LaCrUO6 [P-31c] was studied in r2SCAN+U, where its uranium 6d occupation number per atom equals 1.7, its centre of gravity of the occupied U 6d states with respect to the top of the valence band equals -4.19 eV, its uranium 5f occupation number per atom equals 2.4, its centre of gravity of the occupied U 5f states with respect to the top of the valence band equals -2.56 eV, its oxygen 2p occupation number per atom equals 4.7 and its centre of gravity of the occupied O 2p states with respect to the top of the valence band equals -2.99 eV.
Rb$_3$AmV$_2$O$_8$ [P-3m1] was studied in HSE, where its calculated minimum direct energy gap equals 3.21 eV.
Within r2SCAN+rVV10, Rb$_2$PaI$_6$ [Fm-3m] is found to have a largest spin magnetic moment in an atom-centered sphere of 1.03 μB.
Hf$_2$InB [P6$_3$/mmc] was studied in r²SCAN, where its L* equals 71, its a* (CIELAB colour) equals 0.00, its color parameter b* equals 4 and its C* value in CIELAB color space equals 4.
Within r²SCAN, Rh$_2$Ta$_9$S$_6$ [P-62m] is found to have an interband ε$_2$ at 0.5 eV of 29, an interband ε$_2$ at 0.75 eV of 30, an interband ε$_2$ at 1 eV of 26, an interband ε$_2$ at 1.25 eV of 23, an interband ε$_2$ at 1.5 eV of 22 and an interband ε$_2$ at 2 eV of 20.
Within r²SCAN, Mg$_2$RhZn$_6$ [P-3m1] is found to have a real relative permittivity (n² − k²) at 633 nm of -13 and a dielectric loss factor ε″ at 633 nm wavelength of 18.
Within r2SCAN + spin-orbit coupling, HgGe2Br4 [Cm] is found to have a SOC-induced valence-band spin splitting of 110 meV, a SOC-induced conduction-band spin splitting of 62 meV and a conduction-band spin-splitting constant α of 0.64 eV Å.
Within r2SCAN+U+rVV10, Rb$_2$TlTiCl$_6$ [Pmmn] is found to have a calculated VBM–CBM gap of 1.69 eV.
Pd$_2$Zn$_2$In [P4/mbm] was studied in r²SCAN, where its average Bader charge of Pd equals -0.63 e, its average Bader charge of Zn equals 0.39 e and its average Bader charge of In equals 0.47 e.
Within r²SCAN, Ca$_3$ZnAl [Cmcm] is found to have a ΔH$_f$ of -0.19 eV atom⁻¹.
Within r2SCAN+U, Mg$_{14}$CrVO$_{16}$ [P4/mmm] is found to have an electron effective mass m* of 2.60 m₀.
Pt$_7$InSi$_2$ [I4/mmm] was studied in r²SCAN, where its interband ε$_2$ at 3 eV equals 12 and its interband ε$_2$ at 5 eV equals 7.2.